DFT results

| compound | symmetry | system | method | surface energy σ [J/m^2] |
|---|---|---|---|---|
| AgY4 (101) surface | I4/mmm | 10.4 Å film | PBEsol | 1.23 |